Sc6As2S (C2/m, #12) by DFT-PBEsol => near-Fermi-level density of states (DOS, window half-width ≈ 0.2 eV) 1.014 states/eV per atom
Ir2B3 (P63/mmc), (10-10) surface, 5.4 Å film by DFT-r2SCAN => near-Fermi-level density of states (DOS, window half-width ≈ 0.2 eV) 0.148 states/eV per atom
Al7Co2Fe2(010) (C2/m, #12), 7.4 Å slab by MS1 => near-Fermi-level density of states (DOS, window half-width ≈ 0.2 eV) 0.337 states/eV per atom, near-EF spin polarization 7.14 %, highest spin moment of any atom 1.562 μB
W5Ag (Cmmm), (100) surface, 9.1 Å film by DFT-PBEsol => near-Fermi-level density of states (DOS, window half-width ≈ 0.2 eV) 1.033 states/eV per atom
VTaC2, (100) film, about 13 Å thick, with Nb for the outermost V by HSEsol => near-Fermi-level density of states (DOS, window half-width ≈ 0.2 eV) 0.270 states/eV per atom
MoGeSi(101) (P4/nmm, #129), 12.4 Å slab by DFT-HSE06 => near-Fermi-level density of states (DOS, window half-width ≈ 0.2 eV) 0.272 states/eV per atom
Al6RhIr5(010) (Cmmm, #65), 19.0 Å slab by HISS => near-Fermi-level density of states (DOS, window half-width ≈ 0.2 eV) 0.167 states/eV per atom
Cr5V4 (I4/mmm, #139) by DFT-PBEsol => near-Fermi-level density of states (DOS, window half-width ≈ 0.2 eV) 0.721 states/eV per atom
ReWSSe3 (Pmn2_1, #31), two-dimensional crystal, 1-layer-thick film by r2SCAN+rVV10+SOC (remark: doubtful: the cells may differ in a second way, such as a distortion that only some of them made, so their differences needn't come from the stated change) => near-Fermi-level density of states (DOS, window half-width ≈ 0.2 eV) 0.449 states/eV per atom
In3MgSr(100) (I-4m2, #119), 7.0 Å slab by WC (remark: doubtful) => near-Fermi-level density of states (DOS, window half-width ≈ 0.2 eV) 0.649 states/eV per atom
Al2CrNb3C2 (P3m1, #156) by DFT-r2SCAN => near-Fermi-level density of states (DOS, window half-width ≈ 0.2 eV) 0.393 states/eV per atom, GH 120.9 GPa, aggregate Young's modulus Y (VRH) 298.0 GPa, single-crystal elastic constant C11 331.9 GPa, single-crystal elastic constant C12 103.4 GPa, single-crystal elastic constant C13 124.0 GPa
NbLi2F6(10-10) (P-31m, #162), 12.8 Å slab by r2SCAN+rVV10 => near-Fermi-level density of states (DOS, window half-width ≈ 0.2 eV) 1.461 states/eV per atom
Sn3Y, slab cut parallel to the (111) plane, ca. 11 Å thick, outermost tin exchanged for lead by DFT-r2SCAN (remark: doubtful) => near-Fermi-level density of states (DOS, window half-width ≈ 0.2 eV) 0.544 states/eV per atom
Hf8Si (I4/mmm), (100) surface, 18.6 Å film by DFT-r2SCAN => near-Fermi-level density of states (DOS, window half-width ≈ 0.2 eV) 0.895 states/eV per atom
Sn3Pd2RhYLa2, slab cut parallel to the (010) plane, ~13 Å thick ({10-10} of the parent hexagonal lattice) by DFT-PBEsol => near-Fermi-level density of states (DOS, window half-width ≈ 0.2 eV) 0.603 states/eV per atom
Zr2Mg, slab cut parallel to the (10-11) plane, ca. 14 Å thick, outermost magnesium exchanged for cadmium by DFT-r2SCAN => near-Fermi-level density of states (DOS, window half-width ≈ 0.2 eV) 0.752 states/eV per atom
BaSrAu4, (100) film, about 7 Å thick ({11-20} on the underlying hexagonal axes), with Ni for the outermost Au by vdW-DF-C09 => near-Fermi-level density of states (DOS, window half-width ≈ 0.2 eV) 1.354 states/eV per atom, near-EF spin polarization -55.58 %, highest spin moment of any atom 0.450 μB
Zn6Ag3Au2, slab cut parallel to the (001) plane, approximately 10 Å thick, indexed in the ordered unit cell, with Hg on the outermost Au sites by r2SCAN-L (remark: doubtful) => near-Fermi-level density of states (DOS, window half-width ≈ 0.2 eV) 0.349 states/eV per atom
potassium hexachloroniobate(IV) (P-3m1, #164) by DFT-PBEsol => near-Fermi-level density of states (DOS, window half-width ≈ 0.2 eV) 0.989 states/eV per atom
indium bismuthide(11-20) (P-6m2, #187), 5.1 Å slab by DFT-r2SCAN (remark: doubtful) => near-Fermi-level density of states (DOS, window half-width ≈ 0.2 eV) 0.514 states/eV per atom
Rh4IrNb5(101) (P4/mmm, #123), 11.2 Å slab by EV93 => near-Fermi-level density of states (DOS, window half-width ≈ 0.2 eV) 0.862 states/eV per atom
CuCo3Nb2(010) (Ama2, #40), 8.2 Å slab by DFT-PBEsol => near-Fermi-level density of states (DOS, window half-width ≈ 0.2 eV) 1.302 states/eV per atom, near-EF spin polarization 0.69 %, highest spin moment of any atom 1.032 μB
Ni2PtCo2(10-11) (R-3m, #166), 4.4 Å slab by DFT-r2SCAN => near-Fermi-level density of states (DOS, window half-width ≈ 0.2 eV) 1.011 states/eV per atom, near-EF spin polarization -68.47 %, highest spin moment of any atom 2.134 μB
Hf2NbWC4 (C2/m), (010) surface, 7.9 Å film by DFT-r2SCAN => near-Fermi-level density of states (DOS, window half-width ≈ 0.2 eV) 0.362 states/eV per atom
GaRu2W(110) (P4/mmm, #123), 8.4 Å slab by TM => near-Fermi-level density of states (DOS, window half-width ≈ 0.2 eV) 0.738 states/eV per atom
GaPdU (P-62m, #189) by DFT (LDA) => near-Fermi-level density of states (DOS, window half-width ≈ 0.2 eV) 1.973 states/eV per atom, near-EF spin polarization 71.15 %, highest spin moment of any atom 1.759 μB
Ag3Sc2Mg2(0001) (R-3m, #166), 7.1 Å slab by vdW-DF => near-Fermi-level density of states (DOS, window half-width ≈ 0.2 eV) 0.698 states/eV per atom
Rh8W, slab cut parallel to the (110) plane, approx. thickness: 11 Å, orientation: {100} (parent cubic basis), substitution: Pt for outermost Rh by DFT-PBEsol => near-Fermi-level density of states (DOS, window half-width ≈ 0.2 eV) 0.945 states/eV per atom
PtRh2Ir(11-20) (R-3m, #166), 5.4 Å slab by vdW-DF-cx => near-Fermi-level density of states (DOS, window half-width ≈ 0.2 eV) 1.948 states/eV per atom
CoTe2 (C2/m), (100) surface, 9.6 Å film by DFT-HSE06 => near-Fermi-level density of states (DOS, window half-width ≈ 0.2 eV) 0.455 states/eV per atom
Pd2Pt3Fe4 (C2/m, #12) by r2SCAN+rVV10 => near-Fermi-level density of states (DOS, window half-width ≈ 0.2 eV) 0.646 states/eV per atom, near-EF spin polarization -63.72 %, highest spin moment of any atom 3.328 μB
YLaP2 (R-3m, #166) by DFT (LDA) => near-Fermi-level density of states (DOS, window half-width ≈ 0.2 eV) 0.114 states/eV per atom